DFT results

| formula | symmetry | case | method | remark | ε_s | lab value |
|---|---|---|---|---|---|---|
| indium tantalate | C2/m, monoclinic | - | PBEsol | - | 12 | - |
| MgCdZnSe3 | Cm | - | PBEsol | doubtful | 9 | - |
| tellurium dioxide | C2, monoclinic | - | r²SCAN | - | 17 | TeO2 (P41212): static permittivity = 23.4 (single crystal, 298 K) |
| KIrSe2 | P-3m1, trigonal | - | r²SCAN | - | 10 | - |
| Zn2SnGeP4 | I-4 | +1.2% shear strain between [100] and [001] | r²SCAN | - | 13 | - |
| Sc3InYN5 | R3m, rhombohedral | - | PBEsol | doubtful | 54 | - |
| Li2LaAlO4 | I-42m, tetragonal | +0.8% (110) biaxial strain | r²SCAN | - | 14 | - |
| calcium zirconate | R3c, rhombohedral | - | PBEsol | - | 23 | CaZrO3 (Pnma): static permittivity = 28 (ceramic, 293 K, at 5 GHz) |